At the r2SCAN+rVV10 level, the manganese aluminum silicide MnAlSi (Fdd2, no. 43) shows a ρ of 4.96 g/cm³, a decomposition energy ΔE_d (compound minus competing phases) of 64 meV atom⁻¹ and a cohesive energy of 4.29 eV/atom.
According to DFT (r2SCAN), the platinum aluminum oxide PtAlO4 (I41md, no. 109) has a ρ of 8.03 g/cm³, a cohesive energy of 5.12 eV/atom and a Fermi-level density of states of 0.127 per eV per atom.
At the DFT (r2SCAN) level, intermetallic Sc7Ni2Ga (P42/nmc, no. 137) shows a ρ of 4.17 g/cm³, a decomposition energy ΔE_d (compound minus competing phases) of -3 meV atom⁻¹, a cohesive energy of 4.42 eV/atom and a Fermi-level density of states of 0.74 per eV per atom.
At the DFT (r2SCAN) level, InY3O4Br2 (P4/mmm, no. 123) shows a ρ of 5.05 g/cm³, a decomposition energy ΔE_d (compound minus competing phases) of 124 meV atom⁻¹ and a cohesive energy of 5.82 eV/atom.